Simulation summary

We ran optB88-vdW//rev-vdW-DF2 on Al(CH3CH(CH2)CH3)3* + TiBr4* → Al(CH3CH(CH2)CH3)3Br* + TiBr3* on the Al-terminated γ-TiAl(110) surface (remark: this method puts whole depositions too far uphill) and found that its reaction energy E_rxn, non-interacting separate adsorbates is 0.01 eV. We ran optB88-vdW//rev-vdW-DF2 on the reaction Mo(C6H6)(CO)* → Mo(CO)* + C6H6* on Mo(110) (remark: this method puts whole depositions too far uphill; close to its periodic image, so may depend on the cell's size) and found that its reaction energy E_rxn, non-interacting separate adsorbates is 0.37 eV. When the reaction O-H* + Hf(NMe2)4 → O-Hf(NMe2)3* + HNMe2 (Hf(NMe2)4 = tetrakis(dimethylamido)hafnium) at a full inhibitor layer of dichlorodimethylsilane (bound by SiMe2Cl2 + H* → SiC2H6Cl* + HCl; 2.8 per nm²) on amorphous SiO2 with 4.1 OH per nm² (1.45 nm² cell) is calculated with optB88-vdW//r2SCAN+rVV10 (remark: not checked against measurements; one patch of a glass that a learned potential made; the slab has a lower form), the reaction energy with the products still adsorbed, referenced to the separated reactants is -1.47 eV and the overall energy change of reaction from isolated reactants to isolated products is -1.07 eV. When C2H5(a) → C2H4(a) + H(a) on the W(110) facet is calculated with RPBE//rev-vdW-DF2 (remark: not checked against measurements), the reaction energy E_rxn, non-interacting separate adsorbates is -0.55 eV. We ran RPBE//rev-vdW-DF2 on loss of one H atom from adsorbed CH3CCH2 to the surface, forming CH2CCH2* and H*, on Si-terminated NiSi2(111) (remark: not checked against measurements) and found that its reaction energy E_rxn, non-interacting separate adsorbates is 0.25 eV. We ran RPBE//r2SCAN+rVV10 on the reaction triazole → C2H2N3* + H* (by C-H scission; triazole = 1,2,4-triazole) on Ru (0001), bare (1.01 nm² cell) (remark: not checked against measurements) and found that its ΔE, separated reactants → adsorbed products, annealed surface is -0.90 eV. When the reaction MoO2Cl2 → MoO2Cl* + Cl* at a full inhibitor layer of (dimethylamino)trimethylsilane (bound by SiMe3(NMe2) + H* → SiC3H9* + C2H7N; 2.5 per nm²) on amorphous HfO2 with 6.7 OH/nm² (1.19 nm² cell) is calculated with rev-vdW-DF2//r2SCAN+rVV10 (remark: not checked against measurements; in the adsorbed product the ligand only bridges to the surface; one patch of a glass that a learned potential made), the reaction energy with the products still adsorbed, referenced to the separated reactants is -0.12 eV. We ran rev-vdW-DF2 on the dissociation of CH3CHCH2* into CH3CHCH* and H* on N-terminated ε-TaN(10-11) (remark: not checked against measurements) and found that its reaction energy E_rxn, non-interacting separate adsorbates is -0.53 eV. We ran optB88-vdW//rev-vdW-DF2 on CO* → C* + O* on C-precovered Ir(111) (3.9 C atoms/nm²) (1.03 nm² cell) (remark: not checked against measurements; the search may have missed a lower arrangement of the layer) and found that its reaction energy E_rxn, non-interacting separate adsorbates is 2.43 eV. We ran optB88-vdW//rev-vdW-DF2 on CH2CH(ads) → CH2C(ads) + H(ads) on Si-terminated C54-phase TiSi2(111) (remark: not checked against measurements) and found that its reaction energy E_rxn, non-interacting separate adsorbates is 0.30 eV. We ran RPBE//rev-vdW-DF2 on the reaction Ni(CH2CHCH2)(Cp)* → Ni(cyclo[CCHCHCHCH])(CH2CHCH2)* + H* on Ni-terminated δ-Ni2Si(100) (axes b < a < c) (remark: this method puts whole depositions too far uphill) and found that its reaction energy E_rxn, non-interacting separate adsorbates is 0.12 eV. When the reaction Ti(CH3)2Cp2* → Ti(CH2)(CH3)Cp2* + H* on Si-terminated TiSi(210) (axes b < c < a) is calculated with optB88-vdW//rev-vdW-DF2 (remark: this method puts whole depositions too far uphill), the reaction energy E_rxn, non-interacting separate adsorbates is -0.32 eV. When the reaction PH2* → PH* + H* (decomposition of an adsorbed fragment; the group's H moves to a surface As atom that is three or more bonds from its site, and its P atom bonds to a surface Ga atom that is two bonds from its site) at two bonded surface atoms (Ga-PH2 and As-H) on otherwise clean GaAs(110) (1.35 nm² cell) is calculated with r2SCAN+rVV10 (remark: not checked against measurements), the E_rxn is 1.38 eV and the E_rxn to the product, at the best site located is 0.54 eV. When the reaction HfCp(NMe2)3 → C11H22HfN3* + H* (by C-H scission; HfCp(NMe2)3 = (cyclopentadienyl)tris(dimethylamido)hafnium) on Co (0001), bare (0.84 nm² cell) is calculated with r2SCAN+rVV10 (remark: not checked against measurements), the reaction energy with the products still adsorbed, referenced to the separated reactants is -1.78 eV. We ran r2SCAN+rVV10//rev-vdW-DF2 on the surface reaction C5H5* → cyclo[CCHCHCHCH]* + H* over Ni(111) (remark: not checked against measurements) and found that its reaction energy E_rxn, non-interacting separate adsorbates is 0.68 eV. When the reaction Co(Cp)* + H* → Co* + CpH* on Al/Co-terminated CoAl(110) is calculated with rev-vdW-DF2 (remark: this method puts whole depositions too far uphill; the program warned about an electronic state), the reaction energy E_rxn, non-interacting separate adsorbates is 0.80 eV. When the reaction HfCp(NMe2)3 → C11H22HfN3* + H* (by C-H scission; HfCp(NMe2)3 = (cyclopentadienyl)tris(dimethylamido)hafnium) at a full inhibitor layer of ethanol (bound by EtOH → C2H5O* + ½ H2; 4.7 per nm²) on Cu (111), bare (1.48 nm² cell) is calculated with rev-vdW-DF2//r2SCAN+rVV10 (remark: not checked against measurements; a product has no bond to the surface, and might desorb; the inhibitors move aside, over an unknown barrier), the reaction energy with the products still adsorbed, referenced to the separated reactants is 0.72 eV. When the reaction [C2H5O]* + Mo(NtBu)2(NMe2)2 → NMe2* + [C2H5O]Mo(NtBu)2(NMe2) (Mo(NtBu)2(NMe2)2 = bis(tert-butylimido)bis(dimethylamido)molybdenum) at a full inhibitor layer of ethanol (bound by EtOH + OH* → C2H5O* + H2O; 5.4 per nm²) on amorphous Al2O3 with 7.2 OH/nm² (1.11 nm² cell) is calculated with HSE06-D3(BJ)//r2SCAN+rVV10 (remark: not checked against measurements; one patch of a glass that a learned potential made; the slab has a lower form), the overall energy change of reaction from isolated reactants to isolated products is 1.35 eV. When the reaction (CH3)3CNH* → (CH3)3CN* + H* on Mo/N-terminated β-Mo2N(001) is calculated with r2SCAN+rVV10//rev-vdW-DF2 (remark: not checked against measurements), the reaction energy E_rxn, non-interacting separate adsorbates is -0.17 eV. We ran RPBE//rev-vdW-DF2 on the elementary step *AlH2(N(CH3)3) → *AlH2 + *N(CH3)3 on the Al termination of Al3Ta(110) (remark: this method puts whole depositions too far uphill) and found that its reaction energy E_rxn, non-interacting separate adsorbates is 0.17 eV. When the reaction O-H* + hexyne → O-(hexyne·H)* (hexyne = 3-hexyne) on wurtzite-structure (B4) CoO(0001) with 5.7 bridging OH per nm², standing in for the native oxide of cobalt (1.40 nm² cell) is calculated with HSE06-D3(BJ)//r2SCAN+rVV10 (remark: not checked against measurements), the ΔE, separated reactants → adsorbed products, annealed surface is -1.75 eV. We ran optB88-vdW//rev-vdW-DF2 on the reaction AlCpCl2* → AlCpCl* + Cl* on Al-terminated RuAl(100) (remark: this method puts whole depositions too far uphill) and found that its reaction energy E_rxn, non-interacting separate adsorbates is 0.44 eV. We ran RPBE//rev-vdW-DF2 on SiI3N(C(CH3)(NCH3))(CH3)_ads → SiI2N(C(CH3)(NCH3))(CH3)_ads + I_ads on IrSi(011) (Si termination, b < a < c) (remark: not checked against measurements; a lower, chelated state may have been missed) and found that its reaction energy E_rxn, non-interacting separate adsorbates is -2.18 eV. We ran r2SCAN+rVV10//rev-vdW-DF2 on CCCC(ads) → 2 C2(ads) on Mo3Si(110) with Si termination (remark: not checked against measurements) and found that its reaction energy E_rxn, non-interacting separate adsorbates is -0.14 eV. When loss of one H atom from adsorbed HCO to the surface, forming CO* and H*, on Si-terminated CoSi2(111) is calculated with r2SCAN+rVV10//rev-vdW-DF2 (remark: not checked against measurements), the reaction energy E_rxn, non-interacting separate adsorbates is -0.67 eV. We ran r2SCAN+rVV10 on the reaction OH* + EtOH → OEt* + H2O (EtOH = ethanol) on a-MoO3 surface (4.1 OH nm⁻²) representing the native oxide of molybdenum (1.46 nm² cell) (remark: not checked against measurements; one patch of a glass that a learned potential made) and found that its overall energy change of reaction from isolated reactants to isolated products is -0.21 eV. When cleavage of hydrogen from surface-bound CH3C(CH2)N, with CH2C(CH2)N and H both staying adsorbed, on θ-CuAl2(001) terminated by aluminum is calculated with optB88-vdW//rev-vdW-DF2 (remark: not checked against measurements; the surface itself rearranges), the reaction energy E_rxn, non-interacting separate adsorbates is -0.30 eV. When the reaction Al(CH3)2* + IrCl(CO)3* → Al(CH3)2Cl* + Ir(CO)3* on Al/Ir-terminated IrAl(110) is calculated with RPBE//rev-vdW-DF2 (remark: this method puts whole depositions too far uphill), the reaction energy E_rxn, non-interacting separate adsorbates is -1.07 eV. When the reaction Si-H + NH3 → Si-NH2 + H2 of one molecule with one Si-H bond in hydrogenated amorphous silicon nitride (SiN:H) with 20% H (modelled as Si44N62H26) (at one 1.48 Å bond picked as typical, with the attacked Si bonded to H at 1.48, N at 1.71, N at 1.75 and N at 1.75 Å, and the leaving H to 1 Si) is calculated with r2SCAN+rVV10 (remark: this method missed its lab check on reaction energies; the glass is a bond-switching model), the final-state energy relative to the free reactant molecule and pristine glass (by-product in the gas phase, negative if exoergic) is -0.43 eV. We ran r2SCAN+rVV10//rev-vdW-DF2 on the splitting of SiBrCH3* into CH3* and SiBr* on the tetragonal WSi2(112) surface with silicon as the outermost layer (remark: not checked against measurements) and found that its reaction energy E_rxn, non-interacting separate adsorbates is -0.18 eV. We ran rev-vdW-DF2 on the dissociation step *Rh(CO)4 → *Rh(CO)3 + *CO on the (111) facet of Rh (remark: this method puts whole depositions too far uphill; a ligand is bound by another atom than usual) and found that its reaction energy E_rxn, non-interacting separate adsorbates is -0.60 eV. We ran rev-vdW-DF2//r2SCAN+rVV10 on the etch step HCl(g) → Cl (on 3 Y) + H (on 1 O) (HCl splitting its H-Cl bond, starting over Y and O) on surface-fluorinated bixbyite-type Y2O3(111) with 3.1 F atoms/nm² in bridging positions (1.94 nm² cell) (remark: not checked against measurements) and found that its relative energy of the product (separated reactants = 0) is -2.47 eV.